Calculated properties

r²SCAN predicts that Sc2Rh4Ir2B (space group I4/mmm) (remark: metallic, and in good metals electrons carry most of the heat) has a ratio of bulk to shear moduli (K/G) of 2.03, a longitudinal sound velocity of 5.73 km/s, a speed of sound (transverse waves) of 3.13 km/s, an average speed of sound of 3.49 km/s, a Debye temperature of 429 K and a κL,min of 1.1 W/m·K. r²SCAN+rVV10 gives TlAuCl4 (space group C2/c) a ratio of bulk to shear moduli (K/G) of 3.11, a longitudinal sound velocity of 2.22 km/s, a speed of sound (transverse waves) of 1.05 km/s, an average speed of sound of 1.18 km/s, a Debye temperature of 117 K and a κL,min of 0.27 W/m·K.